First-principles data

## cubic Rh (elemental rhodium) (Fm-3m), Ag solute atom at the (111) surface, unreconstructed vicinal (332) surface, close-packed B-type steps (triangular microfacet), terrace width 12.3 Å, one Ag per 8.0 Å of step length, relative to Ag substituting for a surface Rh atom at the terrace center
RPBE on rescaled PBEsol geometries results
remark: not checked against measurements
site energy (in place of a step-edge Rh atom): -0.36 eV
site energy (in place of a top-layer Rh atom at the step's foot): 0.74 eV
site energy (attached to the step as an adatom, with the extra Rh atom at the bulk's energy): -0.37 eV
site energy (as an adatom on the terrace, with the extra Rh atom at the bulk's energy): 0.00 eV

## cubic Ir (iridium) (Fm-3m), Sn solute atom at the (111) surface, unreconstructed vicinal (332) surface, close-packed B-type steps (triangular microfacet), terrace width 12.5 Å, one Sn per 8.1 Å of step length, relative to Sn substituting for a surface Ir atom at the terrace center
DFT (PBEsol) results
remark: not checked against measurements
site energy (in place of a step-edge Ir atom): -0.87 eV
site energy (in place of a top-layer Ir atom at the step's foot): 1.34 eV
site energy (attached to the step as an adatom, with the extra Ir atom at the bulk's energy): -0.79 eV
site energy (as an adatom on the terrace, with the extra Ir atom at the bulk's energy): -0.05 eV

## BAs (F-43m), Zn on B's site at the coherent twin boundary on (111), a rotation twin, charge -1, relative to its site in the bulk on the polar fault's lower-energy side
PBEsol on rescaled r2SCAN geometries (VASP) results
remark: not checked against measurements; uncertain by about 0.005 eV from the potential step across the fault
site energy (1.1 Å from the fault's middle towards the anion face, in hexagonal stacking): -0.087 eV
site energy (1.7 Å from the fault's middle towards the cation face, in cubic stacking): -0.064 eV

## CdSe (P63mc), Sc on Cd's site at the I2 stacking fault on (0001), charge +1, relative to its site in the bulk on the polar fault's lower-energy side
r2SCAN (VASP) results
remark: not checked against measurements; uncertain by about 0.01 eV from the potential step across the fault
site energy (0.4 Å from the fault's middle towards the cation face, in cubic stacking): 0.053 eV
site energy (3.1 Å from the fault's middle towards the anion face, in cubic stacking): 0.021 eV
site energy (4.0 Å from the fault's middle towards the cation face, in hexagonal stacking): 0.060 eV
site energy (11.1 Å from the fault's middle towards the cation face, in hexagonal stacking): 0.051 eV

## cubic GaP (gallium monophosphide) (F-43m), Na interstitial at the (111) coherent twin boundary, rotation twin, charge state +1, relative to its most stable bulk site on the lower-energy side of the polar boundary
r2SCAN (VASP) results
remark: not checked against measurements; uncertain by about 0.005 eV from the potential step across the fault
site energy (0.1 Å from the fault's middle towards the anion face, beside 3 P and 3 Ga): -0.537 eV
site energy (2.8 Å from the fault's middle towards the cation face, beside 4 Ga and 6 P): -0.012 eV
site energy (2.8 Å from the fault's middle towards the anion face, beside 4 P): 0.138 eV
site energy (3.5 Å from the fault's middle towards the anion face, beside 4 Ga and 6 P): -0.012 eV
site energy (3.6 Å from the fault's middle towards the cation face, beside 4 P): 0.147 eV
site energy (9.1 Å from the fault's middle towards the cation face, beside 4 Ga and 6 P): 0.004 eV

## cubic C (carbon) (Fd-3m), Li interstitial at the (111) intrinsic stacking fault, +1 charge state, referenced to its preferred site in the bulk
HSE06 on r2SCAN geometries (VASP) results
remark: not checked against measurements
site energy (1.0 Å from the fault's middle, beside 6 C): -0.989 eV

## cubic AlN (aluminium nitride) (F-43m), substitutional Ga on the Al site at the (111) intrinsic stacking fault, net charge 0, measured from its energy on the bulk site
r2SCAN (VASP) results
remark: not checked against measurements
site energy (0.3 Å from the fault's middle towards the cation face, in hexagonal stacking): 0.068 eV
site energy (2.2 Å from the fault's middle towards the anion face, in hexagonal stacking): 0.021 eV
site energy (2.8 Å from the fault's middle towards the cation face, in cubic stacking): 0.049 eV
site energy (4.7 Å from the fault's middle towards the anion face, in cubic stacking): 0.001 eV
site energy (12.3 Å from the fault's middle towards the anion face, in cubic stacking): 0.000 eV